DFT results

BaBe2N2 [I4/mcm, #140] / DFT-HSE06 / calculated lowest direct bandgap: 2.36 eV / calculated E_gap with SO coupling: 2.31 eV